Simulation summary

hole-induced peroxide defect in amorphous In2O3 (self-trapped holes, net charge +2), on atoms within a few Å of an O site at the top of the valence band, originally bonded to In at 2.06 Å, In at 2.15 Å, In at 2.17 Å | HISS (remark: a learned potential made the glass; not checked against measurements, and a related check on crystals missed; a single hole may be bound too weakly; one site in one model) | effective correlation energy U: -0.63 eV
molecular O2 interstitial defect in low-density a-InGaZnO4 (5.53 g/cc), at a site beside a void where it rests at charge 0 as a triplet O2 molecule, with O bonded to no metal, and O bonded to no metal | hybrid DFT (HSE06) (remark: a learned potential made the glass; not checked against measurements, and a related check on crystals missed; one site in one model) | effective correlation energy U: -0.44 eV
C DB (C3≡C•, central C on a top-layer Si site) near the SiO2/4H-SiC interface (polar faces, model 4), 1.1 Å into the 4H-SiC from interface 1, the Si face, (0001), of 4H-SiC against SiO2 | hybrid DFT (HSE06) (remark: one site in one model; this method failed its lab check) | effective correlation energy U (charge 0): 1.88 eV
N-for-O substitution in amorphous Ga-Zn oxide with 2 Ga to every 1 Zn, at an O site originally bonded to Ga at 1.85 Å, Ga at 1.90 Å, Ga at 1.90 Å | DFT (r2SCAN) (remark: a learned potential made the glass; not checked against measurements, and a related check on crystals missed; a single hole may be bound too weakly; one site in one model) | effective correlation energy U: -0.19 eV
H interstitial near the interfaces of a HfO2/SiO2/Si(110) gate stack, 0.1 Å into the amorphous SiO2 from interface 3, the second interface of SiO2 with HfO2, bonded to 1 O at charge +1, bonded to 2 Hf at charge -1 | HISS (remark: one site in one model; the same calculation in HSE06 missed its lab check) | effective correlation energy U (charge 0): -2.59 eV
near-interface Ge dangling bond with three Ge back-bonds at Al2O3/Ge(001), 0.5 Å into the Ge from interface 2, the lower (001) face of Ge against Al2O3 | TASK (remark: one site in one model; the same calculation in HSE06 failed its lab check on Si and SiC) | effective correlation energy U (charge 0): 0.60 eV
a Ge dangling bond (backed by three Ge) near the interface of GeO2 on Ge(111), 1.0 Å into the Ge from interface 1 | DFT (r2SCAN) (remark: one site in one model; the same calculation in HSE06 failed its lab check on Si and SiC) | effective correlation energy U (charge 0): 0.36 eV
missing O atom near the interface of amorphous HfO2 with amorphous InGaZnO4, 4.0 Å into the amorphous InGaZnO4 from interface 1, at a site bonded to 3 Ga | DFT (r2SCAN) (remark: one site in one model; includes a wider rearrangement of the stack; not converged with the cell's size; a lower structure may be missing; the same calculation in HSE06 missed its lab check) | effective correlation energy U (charge +1): -1.03 eV